Calculated properties

[r²SCAN+U] Li2FeSbO6 (R3) (remark: the magnetic order is undecided): net spin moment = 0.30 μB per atom
[r²SCAN+rVV10] KSrMgF5 (P4/nmm): net spin moment = 0.00 μB per atom
[r2SCAN meta-GGA] BaPd2As2 (P4/nmm): net spin moment = 0.00 μB per atom
[r2SCAN meta-GGA] Pd2AgGa (Immm): net spin moment = 0.00 μB per atom
[DFT (PBE)] Cr₂Sr₃H₂O₅ (I4/mmm): net spin moment = 0.00 μB per atom
[DFT (PBE)] Zr₂GeSi (P2₁/m): net spin moment = 0.00 μB per atom
[HSEsol] GaInLi₂Te₄ (I4̄2m): net spin moment = 0.00 μB per atom
[r2SCAN meta-GGA] CdPb₂F₆ (Immm): net spin moment = 0.00 μB per atom
[r2SCAN meta-GGA] IrMnSrO₆ (Pna2₁): net spin moment = 0.00 μB per atom
[HSEsol] Al₂LiNaSe₄ (Pm): net spin moment = 0.00 μB per atom
[r²SCAN+rVV10] ThPtSn (F-43m): net spin moment = 0.00 μB per atom
[DFT (PBE)] AlGaLi₂O₄ (P2/m): net spin moment = 0.00 μB per atom